Calculated properties

With PET-OMat-S (machine-learned potential), we obtain for a neutral Y interstitial in YMn2Ge2 in I4/mmm (25-atom cell, from the pure elements) an energy of formation of 5.07 eV.
Calculations on a neutral Pd-on-Ag antisite (Pd_Ag) (site 1 of 3) in monoclinic Pd-Ag compound Pd2Ag5 in C2/m (supercell size: 28 atoms, chemical potential limit: Ag-rich) with optB88-vdW (remark: doubtful: it includes the strain energy of another functional's geometry) yield an energy of formation of -0.02 eV.
Calculations on a neutral vacant N site (Va_N) (site 6 of 8) in monoclinic ordered Ge1.5Si1.5N4 in Cc (28-atom host supercell, chemical potentials taken from the elemental phases) with PBEsol yield an energy of formation of 4.45 eV.
With SevenNet-0 (machine-learned potential), we obtain for a neutral C interstitial in ZnAl in P4/nmm (32-atom cell, Al-rich) an energy of formation of 1.18 eV.
Calculations on a neutral Cu-on-Sn antisite (site 1 of 2) in Ag2Cu3NiSn2 in Pmm2 (32-atom cell, from the pure elements) with HSE06 (remark: doubtful: it includes the strain energy of another functional's geometry) yield an energy of formation of 0.60 eV.
Calculations on a neutral Mg-on-vanadium antisite (Mg_V) in tetragonal Mg-V-Ru compound MgVRu2 in P4/mmm (32-atom host supercell, chemical potentials taken from the elemental phases) with HSE06 (remark: doubtful: it includes the strain energy of another functional's geometry) yield an energy of formation of 2.60 eV.
With r²SCAN+SOC, we obtain for a neutral Mg-on-Ir antisite (Mg_Ir) in tetragonal Mg-Ir-In compound MgIr2In in P4/mmm (32-atom host supercell, chemical potentials taken from the elemental phases) (remark: doubtful: it includes the strain energy of another functional's geometry) an energy of formation of -0.01 eV.
With SevenNet-l3i5 (machine-learned potential), we obtain for a neutral Sb-on-Al antisite (Sb_Al) (site 3 of 3) in orthorhombic ordered In0.4Al0.6As0.6Sb0.4 in Imm2 (50-atom host supercell, chemical potentials taken from the elemental phases) an energy of formation of 1.58 eV.
Calculations on a neutral vacant Ti site (Va_Ti) in cubic Ti-Mo-Pd compound Ti2MoPd in Fm-3m (32-atom host supercell, chemical potentials taken from the elemental phases) with PBEsol yield an energy of formation of 3.60 eV.
With LDA, we obtain for a neutral native Si interstitial (Si_i) in tetragonal HfSiS in P4/nmm (24-atom host supercell, chemical potentials taken from the elemental phases) (remark: doubtful: it includes the strain energy of another functional's geometry) an energy of formation of 4.71 eV.
With MS2, we obtain for a neutral Rh vacancy in RhAl3 in P42/mnm (32-atom cell, Rh-rich) (remark: doubtful: it includes the strain energy of another functional's geometry) an energy of formation of 2.72 eV.
Calculations on a neutral H interstitial in Ti3AuAl2 in P4/mmm (24-atom cell, from the pure elements) with r²SCAN yield an energy of formation of -0.15 eV.
With r²SCAN, we obtain for a neutral interstitial C atom (C_i) in cubic Zr-Co-Zn-In compound ZrCoZnIn in F-43m (32-atom host supercell, chemical potentials taken from the elemental phases) an energy of formation of 1.33 eV.
Calculations on a neutral P-on-Mn antisite (P_Mn) in tetragonal barium manganese rhodium phosphide BaMnRhP2 in I-4m2 (25-atom host supercell, chemical potentials taken from the elemental phases) with HSE06 (remark: doubtful: it includes the strain energy of another functional's geometry) yield an energy of formation of 0.38 eV.
With HSE06, we obtain for a neutral vacant Ti site (Va_Ti) in hexagonal Zr-Ti-Pt compound Zr3Ti2Pt3 in P6_3/mcm (32-atom host supercell, chemical potentials taken from the elemental phases) (remark: doubtful: it includes the strain energy of another functional's geometry) an energy of formation of 2.42 eV.
With r²SCAN+D3(BJ), we obtain for a neutral vacant Br site (Va_Br) (site 2 of 2) in monoclinic K4HClBr2 in P2/m (32-atom host supercell, chemical potentials taken from the elemental phases) an energy of formation of 4.75 eV.
Calculations on a neutral Hf-on-Ni antisite (Hf_Ni) (14-fold site) in hexagonal hafnium nickel germanide HfNi3Ge2 in P6_3/mmc (36-atom host supercell, chemical potentials taken from the elemental phases) with r²SCAN+rVV10 yield an energy of formation of 0.54 eV.
Calculations on a neutral Pt-on-Au antisite (Pt_Au) in tetragonal Ba-Mg-Pt-Au compound BaMg2PtAu in I4mm (25-atom host supercell, chemical potentials taken from the elemental phases) with LDA (remark: doubtful: it includes the strain energy of another functional's geometry) yield an energy of formation of -0.20 eV.
With LDA, we obtain for a neutral interstitial B atom (B_i) in tetragonal V-Zn compound V8Zn in I4/mmm (supercell size: 27 atoms, chemical potential limit: Zn-rich) (remark: doubtful: it includes the strain energy of another functional's geometry) an energy of formation of 0.51 eV.
With HSE06, we obtain for a neutral interstitial C atom (C_i) in tetragonal Ti-Co-Al compound TiCo2Al5 in I4/mmm (32-atom host supercell, chemical potentials taken from the elemental phases) (remark: doubtful: it includes the strain energy of another functional's geometry) an energy of formation of 0.09 eV.
With SG4, we obtain for a neutral interstitial H atom (H_i) in CsCl-type CaPd (supercell size: 32 atoms, chemical potential limit: Ca-rich) (remark: doubtful: it includes the strain energy of another functional's geometry) an energy of formation of -0.60 eV.
With revTPSS, we obtain for a neutral vacant Ti site (Va_Ti) (site 3 of 3) in rhombohedral ZrTi3C3N in R3m (32-atom host supercell, chemical potentials taken from the elemental phases) (remark: doubtful: it includes the strain energy of another functional's geometry) an energy of formation of 7.20 eV.
Calculations on a neutral Zr vacancy in HfZr2B6 in P-31m (27-atom cell, from the pure elements) with PET-MAD-S 1.6 (machine-learned potential) yield an energy of formation of 4.87 eV.
Calculations on a neutral S vacancy (next to 2 In and 1 Sc) in a sheet of ScInS3 (20-atom cell, from the pure elements) with SevenNet-0 (machine-learned potential) yield an energy of formation of 1.86 eV.